Calculated properties

tetragonal Pr2InGe2 [P4/mbm] by DFT-r2SCAN → plasma frequency 3.37 eV, rms Fermi velocity 5.17 ×10⁵ m/s, resistivity times mean free path 23.1 ×10⁻¹⁶ Ω m², lowest plasma frequency 2.92 eV, highest plasma frequency 4.13 eV, resistivity times mean free path along best axis 15.2 ×10⁻¹⁶ Ω m²
monoclinic Ca6Cu2Sn7 [C2/m] by DFT-r2SCAN → shear modulus 30.5 GPa, Young's modulus 75.6 GPa, Poisson ratio 0.24, density 4.98 g/cm³, hydrostatic bulk modulus 48.4 GPa, universal anisotropy index 0.20